Simulation summary

compound, space group, case, theory, calculated band gap [eV]
Ti₃SrBa₂O₉, "P4/mmm, tetragonal", -, LDA+U, 2.11
SnMgPr₂O₆, "P4/mmm, tetragonal", -, PBEsol, 0.00
GaSrGeH, "P3m1, trigonal", -, GW (G₀W₀@LDA), 0.75
cubic caesium lead fluoride, -, -1% uniaxial deformation along [111], PBE, 2.82